Within r2SCAN+rVV10, the reaction [C6H6N]* + WOCl4 → Cl* + [C6H6N]WOCl3 at a full inhibitor layer of aniline (bound by aniline + OH* → C6H6N* + H2O; 4.5 per nm²) on a-Al₂O₃ with a surface OH coverage of 7.2 per nm² (1.11 nm² cell) (remark: not checked against measurements; from a constrained structure, not a true saddle; one patch of a glass that a learned potential made; the constraint may raise the top; the slab has a lower form) is found to have a transition-state energy (relative to the separated reactants) of 1.66 eV and an activation barrier (from the adsorbed state) of 2.18 eV. The reaction Ru(EtCp)2 → Ru(EtCp)* + EtCp* (Ru(EtCp)2 = bis(ethylcyclopentadienyl)ruthenium) at a full inhibitor layer of (dimethylamino)trimethylsilane (bound by SiMe3(NMe2) → SiC5H14N* + ½ H2; 1.9 per nm²) on bare copper(110) (1.08 nm² cell) was studied in optB88-vdW//r2SCAN+rVV10 (remark: not checked against measurements; a surface atom is drawn up, over an unknown barrier; from a constrained structure, not a true saddle; the inhibitors move aside, over an unknown barrier), where its transition-state energy (relative to the separated reactants) equals 2.74 eV, its activation barrier (from the adsorbed state) equals 3.74 eV and its shift of the transition-state energy by the inhibitor (inhibited less uninhibited surface, each at its best site) equals 2.70 eV. The reaction AlHMe2 → AlC2H6* + H* (AlHMe2 = hydridodimethylaluminium) at a full inhibitor layer of (dimethylamino)trimethylsilane (bound by SiMe3(NMe2) + H* → SiC3H9* + C2H7N; 2.8 per nm²), less one molecule per cell, on a-SiO₂ with a surface OH coverage of 4.1 per nm² (1.45 nm² cell) was studied in rev-vdW-DF2//r2SCAN+rVV10 (remark: not checked against measurements; one patch of a glass that a learned potential made; the slab has a lower form), where its transition-state energy (relative to the separated reactants) equals -0.16 eV, its activation barrier (from the adsorbed state) equals 0.67 eV, its shift of the transition-state energy by the inhibitor (inhibited less uninhibited surface, each at its best site) equals -0.12 eV and its reaction energy (from the separated reactants to the adsorbed products) equals -1.25 eV. The reaction [C4H9Si]H* + Hf(NMe2)4 → [C4H9Si]Hf(NMe2)3* + HNMe2 (Hf(NMe2)4 = tetrakis(dimethylamido)hafnium) at a full inhibitor layer of butylsilane (bound by SiH3(nBu) → SiC4H10* + H2; 6.3 per nm²) on bare ruthenium(0001) (1.57 nm² cell) was studied in optB88-vdW//r2SCAN+rVV10 (remark: not checked against measurements; from a constrained structure, not a true saddle; the reference layer relaxed to a lower form), where its transition-state energy (relative to the separated reactants) equals 10.62 eV and its activation barrier (from the adsorbed state) equals 11.49 eV. The reaction O-H* + Hf(NMe2)4 → O-Hf(NMe2)3* + HNMe2 (Hf(NMe2)4 = tetrakis(dimethylamido)hafnium) at a full inhibitor layer of isopropanol (bound by iPrOH + OH* → C3H7O* + H2O; 5.0 per nm²) on a-HfO₂ with a surface OH coverage of 6.7 per nm² (1.19 nm² cell) was studied in r2SCAN+rVV10 (remark: not checked against measurements; from a constrained structure, not a true saddle; one patch of a glass that a learned potential made), where its transition-state energy (relative to the separated reactants) equals 3.45 eV, its activation barrier (from the adsorbed state) equals 4.19 eV and its shift of the transition-state energy by the inhibitor (inhibited less uninhibited surface, each at its best site) equals 5.50 eV. Within optB88-vdW//r2SCAN+rVV10, the reaction MoOF3* + H2 → MoHOF2* + HF on a-MoO₃ (4.1 OH nm⁻²), modelling the native oxide of molybdenum, bearing the surface product of O-H* + MoOF₄ → O-MoOF₃* + HF (1.46 nm² cell) (remark: not checked against measurements; from a constrained structure, not a true saddle; one patch of a glass that a learned potential made; the precursor's own reaction is doubtful) is found to have a transition-state energy (relative to the separated reactants) of 1.38 eV. Within r2SCAN+rVV10, the reaction [C8H18O3P]* + Ru(tmm)(CO)3 → [C8H18O3P]Ru(tmm)(CO)2* + CO (Ru(tmm)(CO)3 = tricarbonyl(trimethylenemethane)ruthenium) at a full inhibitor layer of octylphosphonic acid (bound by OctPO3H2 → PC8H18O3* + ½ H2; 5.0 per nm²) on clean TiN (100) facet (1.78 nm² cell) (remark: not checked against measurements; from a constrained structure, not a true saddle) is found to have a transition-state energy (relative to the separated reactants) of 3.77 eV and an activation barrier (from the adsorbed state) of 4.28 eV. Within RPBE//r2SCAN+rVV10, the reaction Mo(PhEt)2 → C16H19Mo* + H* (by C-H scission; Mo(PhEt)2 = bis(ethylbenzene)molybdenum) on clean (001) surface of C54-type TiSi₂ (1.57 nm² cell) (remark: r2SCAN+rVV10 missed its lab check on barriers; a higher saddle may lie on the way; a structure isn't fully relaxed; crowded by its periodic images; the slab has a lower form) is found to have a transition-state energy (relative to the separated reactants) of -0.32 eV. Within r2SCAN+rVV10, the reaction Hf(NEtMe)4 → Hf(NEtMe)3* + NEtMe* (opening one of the surface's Si-Si bonds; Hf(NEtMe)4 = tetrakis(ethylmethylamido)hafnium) on Si(100)-(2×1):Cl with one Cl per dimer atom (1.18 nm² cell) (remark: this method missed its lab check on barriers; a higher saddle may lie on the way; a lower path may exist; crowded by its periodic images) is found to have a transition-state energy (relative to the separated reactants) of 2.45 eV. The reaction [C4H9S]* + MoO2Cl2 → Cl* + [C4H9S]MoO2Cl at a full inhibitor layer of butanethiol (bound by BuSH → C4H9S* + ½ H2; 6.5 per nm²) on bare NiAl(110) (0.92 nm² cell) was studied in r2SCAN+rVV10 (remark: not checked against measurements; a lower path may exist; an inhibitor lifts off the surface, over an unknown barrier; from a constrained structure, not a true saddle; includes a rearrangement of the surface; the top may be a constrained point on the way into the layer), where its transition-state energy (relative to the separated reactants) equals 0.82 eV. Within optB88-vdW//r2SCAN+rVV10, the reaction Hf(NMe2)4 → Hf(NMe2)3* + NMe2* (Hf(NMe2)4 = tetrakis(dimethylamido)hafnium) at a full inhibitor layer of aniline (bound by aniline → C6H6N* + H*; 2.7 per nm²) on unpassivated (010)-oriented NiSi (Pnma axes, with b the smallest lattice constant) (1.13 nm² cell) (remark: not checked against measurements; from a constrained structure, not a true saddle; the slab has a lower form) is found to have a transition-state energy (relative to the separated reactants) of 1.46 eV, an activation barrier (from the adsorbed state) of 2.77 eV and a shift of the transition-state energy by the inhibitor (inhibited less uninhibited surface, each at its best site) of 3.45 eV. Within r2SCAN+rVV10, the reaction [C4H9S]* + MoCl5 → Cl* + [C4H9S]MoCl4 at a full inhibitor layer of butanethiol (bound by BuSH → C4H9S* + ½ H2; 5.4 per nm²) on bare platinum(111) (1.67 nm² cell) (remark: not checked against measurements; a lower path may exist; the top may be a constrained point on the way into the layer) is found to have a transition-state energy (relative to the separated reactants) of 0.52 eV. The reaction Si2Cl6 → Si(SiCl3)Cl2* + Cl* at a full inhibitor layer of aniline (bound by aniline → C6H6N* + ½ H2; 2.7 per nm²), less one molecule per cell, on bare W(110) (1.48 nm² cell) was studied in optB88-vdW//r2SCAN+rVV10 (remark: not checked against measurements; other bonds change too), where its transition-state energy (relative to the separated reactants) equals -2.94 eV, its shift of the transition-state energy by the inhibitor (inhibited less uninhibited surface, each at its best site) equals -2.37 eV and its reaction energy (from the separated reactants to the adsorbed products) equals -2.99 eV. The reaction [C6H5O]* + Ru(EtCp)2 → EtCp* + [C6H5O]Ru(EtCp) (Ru(EtCp)2 = bis(ethylcyclopentadienyl)ruthenium) at a full inhibitor layer of phenol (bound by phenol → C6H5O* + H*; 1.7 per nm²), less one molecule per cell, on amorphous Si3N4 with 4.3 NH2 and 4.3 NH per nm² (1.16 nm² cell) was studied in ωB97M-V//r2SCAN+rVV10 (remark: not checked against measurements; from a constrained structure, not a true saddle; its edge-sharing tetrahedra may be unusually reactive; one patch of a glass that a learned potential made; the slab has a lower form), where its transition-state energy (relative to the separated reactants) equals 4.46 eV and its activation barrier (from the adsorbed state) equals 5.82 eV. The reaction [C12H28NSi]* + MoO2Cl2 → Cl* + [C12H28NSi]MoO2Cl* at a full inhibitor layer of (dimethylamino)dimethyl(octyl)silane (bound by SiMe2(nOct)(NMe2) → SiC12H28N* + ½ H2; 2.6 per nm²) on bare Mo(110) (1.54 nm² cell) was studied in r2SCAN+rVV10 (remark: not checked against measurements; the top may be a constrained point on the way into the layer), where its transition-state energy (relative to the separated reactants) equals 0.19 eV. Within rev-vdW-DF2//r2SCAN+rVV10, the reaction Ru(Et-chd)* + H2 → Ru(H2)* + Et-chd (with the co-reactant's H-H bond parted) on amorphous Ta2O5 with 4.7 OH per nm², carrying the product of Ru(PhEt)(Et-chd) → RuC8H12* + C8H10* (and then C8H10 leaves to the gas) (1.27 nm² cell) (remark: not checked against measurements; a barrierless path may exist; a higher saddle may lie on the way; a lower path may exist; one patch of a glass that a learned potential made; the precursor's own reaction is doubtful; the slab has a lower form) is found to have a transition-state energy (relative to the separated reactants) of 1.27 eV. The reaction Ru(cymene)(chd) → C16H21Ru* + H* (by C-H scission, and then H2O leaves to the gas, taking the surface's OH with it; Ru(cymene)(chd) = (1,3-cyclohexadiene)(p-cymene)ruthenium) on Cu₂O(100) with 5.6×10¹⁴ cm⁻² bridging OH (copper native oxide model) (1.43 nm² cell) was studied in rev-vdW-DF2//r2SCAN+rVV10 (remark: r2SCAN+rVV10 missed its lab check on barriers; a lower path may exist), where its transition-state energy (relative to the separated reactants) equals 0.52 eV. The reaction Ru(acac)2(CO)2 → Ru(acac)2(CO)* + CO (Ru(acac)2(CO)2 = bis(acetylacetonato)dicarbonylruthenium) on hydroxylated monoclinic ZrO₂ (-111) surface with a bridging OH density of 4.5 nm⁻² (1.33 nm² cell) was studied in optB88-vdW//r2SCAN+rVV10 (remark: r2SCAN+rVV10 missed its lab check on barriers), where its transition-state energy (relative to the separated reactants) equals 0.55 eV. The reaction O-H* + MoCl5 → O-MoCl4* + HCl at a full inhibitor layer of (dimethylamino)trimethylsilane (bound by SiMe3(NMe2) + H* → SiC3H9* + C2H7N; 2.3 per nm²) on hydroxylated rutile SnO₂(110), with 4.7 terminal OH and 4.7 bridging OH per nm² (1.29 nm² cell) was studied in rev-vdW-DF2//r2SCAN+rVV10 (remark: not checked against measurements; a higher saddle may lie on the way; from a constrained structure, not a true saddle; sensitive to the slab's thickness), where its transition-state energy (relative to the separated reactants) equals 1.90 eV, its activation barrier (from the adsorbed state) equals 2.23 eV and its shift of the transition-state energy by the inhibitor (inhibited less uninhibited surface, each at its best site) equals 2.81 eV. Within rev-vdW-DF2//r2SCAN+rVV10, the reaction Ru(PhEt)(Et-chd) → Ru(PhEt)* + Et-chd (Ru(PhEt)(Et-chd) = (1-ethyl-1,4-cyclohexadiene)(ethylbenzene)ruthenium) on a-InGaZnO₄ with a surface OH coverage of 6.9 per nm² (1.16 nm² cell) (remark: r2SCAN+rVV10 missed its lab check on barriers; a lower path may exist; one patch of a glass that a learned potential made; the saddle may be that of another motion; the slab has a lower form) is found to have a transition-state energy (relative to the separated reactants) of 0.54 eV.